Computed values

## monoclinic chromium(IV) fluoride [P2$_{1}$/c]
r2SCAN+rVV10 results
crystal density: 3.700 g cm⁻³
average nearest-neighbor distance: 1.787 Å
length of lattice vector a: 5.164 Å
cell length b: 4.770 Å
length of lattice vector c: 5.226 Å
cell angle beta (conventional cell): 116.8 deg
experimental value: CrF4 (amorphous): density 2.89 g/cm³

## tetragonal CsRbHfCl$_{4}$Br$_{2}$ [I$\bar{4}$m2]
HSE06 results
crystal density: 3.768 g cm⁻³
average nearest-neighbor distance: 2.788 Å
length of lattice vector a: 7.580 Å
length of lattice vector c: 10.71 Å
mean nearest-neighbour (NN) distance of rubidium for a coordination number of 12: 3.794 Å
mean nearest-neighbour (NN) distance of cesium for a coordination number of 12: 3.794 Å

## tetragonal RbLiZnS$_{2}$ [I$\bar{4}$m2]
r²SCAN results
crystal density: 3.416 g cm⁻³
average nearest-neighbor distance: 2.612 Å
length of lattice vector a: 3.985 Å
length of lattice vector c: 13.59 Å
avg. NN distance at the S site (4 neighbors): 2.391 Å

## Sr4PoS3 [Pm-3m]
r²SCAN results
crystal density: 4.385 g cm⁻³
average nearest-neighbor distance: 3.143 Å
length of lattice vector a: 6.285 Å
mean nearest-neighbour (NN) distance of polonium for a coordination number of 6: 3.143 Å
mean nearest-neighbour (NN) distance of sulfur for a coordination number of 6: 3.143 Å

## hexagonal NaF$_{2}$H [P6$_{3}$/mmc]
r²SCAN results
crystal density: 2.217 g cm⁻³
average nearest-neighbor distance: 1.423 Å
length of lattice vector a: 3.423 Å
length of lattice vector c: 9.153 Å
avg. NN distance at the Na site (6 neighbors): 2.288 Å
experimental value: NaF2H (R-3m): density 2.14 g/cm³

## Ba3GeSn2O9 [P-3m1]
r²SCAN results
crystal density: 7.191 g cm⁻³
average nearest-neighbor distance: 2.162 Å
length of lattice vector a: 5.732 Å
length of lattice vector c: 7.027 Å
avg. NN distance at the Ge site (6 neighbors): 1.940 Å

## monoclinic Fr$_{2}$Na$_{3}$I$_{2}$Br$_{3}$ [C2/m]
r²SCAN results
crystal density: 4.225 g cm⁻³
average nearest-neighbor distance: 3.133 Å
length of lattice vector a: 16.65 Å
cell length b: 4.909 Å
length of lattice vector c: 11.76 Å
cell angle beta (conventional cell): 124.5 deg

## cubic Fr$_{2}$NaTlF$_{6}$ [Fm$\bar{3}$m]
HSE06 results
crystal density: 6.741 g cm⁻³
average nearest-neighbor distance: 2.417 Å
length of lattice vector a: 9.189 Å
avg. NN distance at the Tl site (6 neighbors): 2.178 Å

## antiperovskite Sc$_{3}$TlC
GGA-PBEsol results
crystal density: 6.389 g cm⁻³
average nearest-neighbor distance: 2.438 Å
length of lattice vector a: 4.503 Å
avg. NN distance at the Sc site (2 neighbors): 2.251 Å
experimental value: a = 4.517 Å (cubic antiperovskite)

## trigonal Ca$_{3}$Mg$_{2}$Cu$_{2}$P$_{4}$ [P$\bar{3}$m1]
GGA-PBEsol results
crystal density: 3.304 g cm⁻³
average nearest-neighbor distance: 2.572 Å
length of lattice vector a: 4.077 Å
length of lattice vector c: 14.65 Å
mean first-shell distance ⟨R⟩ for the Ca site: 3.012 Å

## monoclinic diyttrium trisulfide [C2/c]
r²SCAN results
crystal density: 3.517 g cm⁻³
average nearest-neighbor distance: 2.700 Å
length of lattice vector a: 6.983 Å
cell length b: 11.60 Å
length of lattice vector c: 6.791 Å
cell angle beta (conventional cell): 109.8 deg
experimental value: Y2S3 (δ, P21/m): density 3.87 g/cm³

## tetragonal Ti$_{2}$Ge [I4/mcm]
r²SCAN results
crystal density: 5.772 g cm⁻³
average nearest-neighbor distance: 2.614 Å
length of lattice vector a: 6.185 Å
length of lattice vector c: 5.065 Å
mean nearest-neighbour (NN) distance of titanium for a coordination number of 15: 3.023 Å